DFT results

rev-vdW-DF2 run on CH2CHCHCH2/Rh(211) finished: shortest bond from adsorbate C to surface Rh = 2.10 Å, longest C-C bond length within the adsorbate = 1.44 Å